Calculated properties

compound & space group & system & theory & remark & result \\
\hline
BeSe2TeZn2 & P3m1 & point defect V(Zn)^0 (next to 4 Se), 24-atom simulation cell, with respect to the elemental phases & DFT (r2SCAN) & - & formation energy E_f 3.27 eV \\
S3SeZr2 & - & two-dimensional (2D) nanosheet & hybrid DFT (HSE06) & - & computed width of the largest electronic gap close to E_F 1.677 eV; computed ε(lowest unoccupied) − ε(highest occupied) 1.677 eV \\
CaCdO4SnZn & Pm & - & DFT (LDA) & - & harmonic mean of the directional hole effective masses 1.198 m_e \\
rhombohedral perovskite AlBiO3 & - & point defect Cu(Bi), 1 in every 8 substituted & DFT (r2SCAN) & - & cell spin magnetic moment 2 μB; maximum local spin moment 0.844 μB \\
CKNO & R3m & (11-20) surface plane, 12.5 Å thick & BLYP & - & surface energy 0.19 J m⁻² \\
LiNaTe & P-62m & point defect Bi(Te) (next to 6 Li and 3 Na), 1 in every 9 substituted & DFT (LDA) & - & computed width of the largest electronic gap close to E_F 1.671 eV; computed ε(lowest unoccupied) − ε(highest occupied) 0.000 eV \\
Mo4Ta3 & - & (001)-oriented slab, ~11 Å thick ({100} of the parent cubic lattice), outermost Mo replaced by W & DFT (r2SCAN) & - & electronic density of states near the Fermi level (within about 0.2 eV) 1.464 states/eV per atom \\
CPSb2Ti4 & P-3m1 & - & MGGAC & - & electronic density of states near the Fermi level (within about 0.4 eV) 0.590 states/eV per atom \\
SSnTe & C2 & point defect Sn(Te)^0 (site 2 of 2), 24-atom simulation cell, with respect to the elemental phases & hybrid DFT (HSE06) & doubtful: it includes the strain energy of another functional's geometry & formation energy E_f -0.10 eV \\
S6Se4Sn3Ti2 & P-1 & point defect N(S) (next to 1 Ti), 1 in every 12 substituted & rVV10 & - & ΔE_sub 1.95 eV \\
InPt2Sc & Fm-3m & (110) surface plane, 4.6 Å thick & vdW-DF3-opt1 & - & computed band gap 0.00 eV \\
Ag3Pt5 & Cmmm & - & MACE-MPA-0 (machine-learned potential) & - & formation energy 0.04 eV per atom \\
ReSe4W & Pmmn & two-dimensional (2D) nanosheet, N = 2 layers & DFT (r2SCAN) & - & electronic density of states near the Fermi level (within about 0.2 eV) 0.420 states/eV per atom \\
GeVY & P4/nmm & (001) surface plane, 7.6 Å thick & DFT (r2SCAN) & doubtful & surface energy 0.93 J m⁻² \\
ZrNb2Mo2 & Cmcm & (001) surface, 4.7 Å film & DFT-PBEsol & - & electronic density of states near the Fermi level (within about 0.2 eV) 1.265 states/eV per atom \\
Mg2Pt3Al & Cmmm & (010) surface, 12.3 Å film & hybrid DFT (HSE06) & - & computed band gap 0.00 eV \\
CaO5V2 & Pmmn & point defect Mn(V), 1 in every 8 substituted & hybrid DFT (HSE06) & - & computed ε(lowest unoccupied) − ε(highest occupied) 2.244 eV; cell spin magnetic moment 2 μB; maximum local spin moment 2.500 μB \\
Sr2Cu4Ga3Sn & P-4m2 & - & vdW-DF2 & - & electronic density of states near the Fermi level (within about 0.4 eV) 0.451 states/eV per atom \\
HfTa2TiSe8 & - & Br substituting for Se (site 1 of 8) in a sheet, 1 in 32 & DFT (r2SCAN) & - & electronic density of states near the Fermi level (within about 0.4 eV) 0.324 states/eV per atom \\
S4Se2TiZr2 & Cm & - & HSE06+D3(BJ) & doubtful & m_e* 0.70 m_e \\
Se10Ta4W & - & point defect Nb(Ta) (site 4 of 4) in a sheet, 1 in every 8 substituted & DFT (r2SCAN) & - & electron work function 5.45 eV \\
AgAuIrZn6 & Cm & - & DFT (LDA) & - & electronic density of states near the Fermi level (within about 0.4 eV) 0.257 states/eV per atom \\
RbScO2 & - & (110) film, about 10 Å thick (on the ordered crystal's own axes) & hybrid DFT (HSE06) & - & computed minimum vertical band gap 3.949 eV \\
Au3Ga4PdY2 & P-4m2 & point defect V(Ga)^0 (site 3 of 3), 30-atom simulation cell, with respect to the elemental phases & PET-MAD-S 1.6 (machine-learned potential) & - & formation energy E_f 1.61 eV \\
OScTi & P4/nmm & (110) surface plane, 6.6 Å thick & DFT (LDA) & doubtful: it includes the strain energy of another functional's geometry & surface energy 1.79 J m⁻² \\
Cd2HgTe3 & Imm2 & (100) surface, 9.2 Å film & Stillinger-Weber (force field) & - & surface energy 0.53 J m⁻² \\
Mg2NiOS3 & Amm2 & - & PBEsol+U & - & electronic density of states near the Fermi level (within about 0.4 eV) 0.290 states/eV per atom \\
TaSi2 & P3112 & Bi substituting for Si, 1 in 18 & DFT (r2SCAN) & - & electronic density of states near the Fermi level (within about 0.4 eV) 0.289 states/eV per atom \\
BeS2Zn & Pmc21 & (010) surface plane, 6.3 Å thick & HSEsol & - & computed minimum vertical band gap 4.246 eV \\
Ta4Ti & R-3m & - & DFT (r2SCAN) & - & electronic density of states near the Fermi level (within about 0.4 eV) 1.416 states/eV per atom \\
Cd3S4Se2Zn3 & P1 & point defect V(Cd)^0 (next to 2 S and 2 Se), 36-atom simulation cell, with respect to the elemental phases & hybrid DFT (HSE06) & doubtful: it includes the strain energy of another functional's geometry & formation energy E_f 4.26 eV \\
HgS2Tl4 & P-1 & - & MS-PBEl & - & harmonic mean of the directional hole effective masses 0.380 m_e \\